First-principles data

compound & space group & system & theory & remark & result \\
\hline
B$_{5}$N$_{3}$P$_{2}$ & Imm2 & - & TASK & - & effective mass of electrons 0.38 m₀ \\
TiNb$_{2}$Pt & Ama2 & - & PET-OMAD-S (machine-learned potential) & - & min. optical phonon freq. at Γ (imag. as negative) 100.3 1/cm \\
LaAuIn$_{5}$ & P4/mmm & - & SCAN & - & formation energy -0.51 eV per atom \\
anti-CdI2-type Ti2O & P-3m1 & -1% uniaxial strain along [1-100] & SevenNet-l3i5 (machine-learned potential) & - & min. optical phonon freq. at Γ (imag. as negative) 186.4 1/cm \\
Co$_{2}$Al$_{2}$Si & P-3m1 & under uniaxial strain of +1% in the [0001] direction & r2SCAN meta-GGA & - & lattice constant a 3.853 Å; c-axis lattice parameter 4.955 Å; ρ 5.211 g/cm^3; avg. NN distance r$_{NN}$ 2.374 Å; shortest Al nearest-neighbour distance 2.443 Å; distance from aluminum to the furthest atom in its first coordination sphere 2.836 Å \\
In$_{3}$Ga$_{2}$P$_{5}$ & Imm2 & - & GGA-PBEsol & - & atomic volume 23.1 Å^3/atom \\
Mg$_{4}$SSe$_{2}$Te & R3m & - & GGA-PBEsol & without LO-TO splitting & highest Γ-point phonon frequency 368 1/cm \\
MgAg$_{2}$TiS$_{4}$ & I-42m & - & GGA-PBEsol & - & Debye temperature from elastic constants 210.7 K \\
In3GaP2Sb2 & Cm & - & WC & - & atomic volume 28.7 Å^3/atom \\
TaNi$_{3}$ & Pm-3n & - & DFT-LDA & - & density of electronic states g(E) within roughly 0.2 eV on either side of the Fermi level 0.878 states/eV per atom \\
SiC$_{2}$N$_{4}$ & Pn-3m & external pressure of 4 GPa & TPSSh & - & computed band-gap energy 5.32 eV \\
Sn$_{2}$GeSi$_{5}$ & R3m & - & r2SCAN+SOC & - & atomic volume 23.8 Å^3/atom \\
In$_{2}$Al$_{2}$P$_{3}$Sb & R3m & - & r2SCAN meta-GGA & - & atomic volume 25.2 Å^3/atom \\
CsCl-type SrTe & Pm-3m & - & rVV10 & - & atomic volume 34.3 Å^3/atom \\
VW$_{3}$ & Immm & lattice fixed to that of TaW$_{3}$ & GGA-PBEsol & - & computed band-gap energy 0.00 eV \\
Co$_{3}$NiCu$_{8}$ & P-3m1 & - & GGA-PBEsol & - & net magnetic moment μ 0.38 μ_B/atom \\
Ca$_{3}$Cd$_{2}$As$_{4}$ & C2/m & - & GAM & - & density of electronic states g(E) within roughly 0.2 eV on either side of the Fermi level 0.138 states/eV per atom \\
NbV$_{3}$Ni$_{2}$ & Fmm2 & - & GGA-PBEsol & without LO-TO splitting & highest Γ-point phonon frequency 388 1/cm \\
In$_{3}$GaSb$_{4}$ & I-42m & - & SOGGA11 & - & formation energy 0.04 eV per atom \\
Ta2V2CN3 & Pm & - & LAK & - & density of electronic states g(E) within roughly 0.2 eV on either side of the Fermi level 0.518 states/eV per atom \\
Ta$_{2}$W$_{2}$Mo & C2/m & - & HSE06 hybrid DFT & - & formation energy -0.10 eV per atom \\
CaAg$_{3}$Ge & P4mm & - & r2SCAN+D3(BJ)-ATM & - & atomic volume 20.7 Å^3/atom \\
BaIr$_{2}$Cd & R-3m & - & rMS-RPBEl & - & formation energy 0.03 eV per atom \\
W$_{4}$S$_{6}$TeSe & Cm & - & RPA@r2SCAN & - & energy relative to the composition-weighted average of W$_{2}$S$_{3}$Se and W$_{2}$S$_{3}$Te in their Pm forms 1.946 meV atom⁻¹ \\